Simulation summary

4H-SiC channel with an AlPO4 dielectric; dielectric-dependent PBE0 (remark: a learned potential made the glass); theoretical band gap of the dielectric: 9.065 eV
CdSe(110) [F-43m]/InGaAs2(112) [P-4m2] [zincblende (110)] interface, fit 2; r2SCAN+rVV10 (remark: not checked against measurements); ΔEv (film relative to the substrate): -0.85 eV; ΔEc (film relative to the substrate): -0.16 eV
SnWO4(010) [Pnna] covered by Au(111) [Fm-3m]; r2SCAN+rVV10; shortest film–substrate distance: 2.74 Å; interface dipole: 1.22 eV
MnSb(10-10) [P6_3/mmc] covered by Mo2N(001) [I4_1/amd]; r2SCAN+rVV10; work of interfacial separation: 1.85 J m⁻²; shortest film–substrate distance: 2.66 Å; ΔΦ (film relative to the substrate): -0.72 eV
I-42d ZnSnAs2(110) on Fd-3m Ge(110); r2SCAN+rVV10 (remark: not checked against measurements); ΔEv (film relative to the substrate): -0.43 eV; ΔEc (film relative to the substrate): -0.52 eV
C2/c Ta2O5(100) on Fm-3m Ir(111); r2SCAN+rVV10 (remark: this method missed its lab check); zero-frequency relative permittivity of the film in the normal direction: 28.4
LaIr2 on 4H-SiC(000-1); r2SCAN with HSE06 band edges (remark: this method failed its lab check); electron injection barrier: 1.24 eV; hole injection barrier: 1.89 eV
TaS2/1L h-BN contact; r2SCAN+rVV10 with HSE06 band edges; electron injection barrier: 4.925 eV; hole injection barrier: 0.695 eV
interface of GaAs1−xSbx (x = 0.0625) with AlxGa1−xAs (x = 0.125), pseudomorphic on GaAs(110); HSE06 + SOC; ΔEc (second layer relative to the first layer): 0.110 eV; ΔEv (first layer relative to the second layer): 0.184 eV; theoretical Eg(first layer): 1.146 eV; theoretical Eg(second layer): 1.441 eV
largely disordered RuTl/Al2O3 interface, interfacial oxygen 7 nm⁻²; DFT (r2SCAN) (remark: a learned potential made the glass); work function of the metal surface exposed by separating the interface: 3.952 eV
Si3N4(10-10) [P6_3/m]/GeTe(100) [Fm-3m] interface; r2SCAN+rVV10 with HSE06 band edges; ΔEv (film relative to the substrate): -1.82 eV; ΔEc (film relative to the substrate): 3.69 eV
GaAs on Ge(110) with Tl incorporated on Ge sites at the interface, 1.46·10¹⁴ at./cm²; DFT (r2SCAN); dopant segregation energy (interface minus Ge bulk): -0.14 eV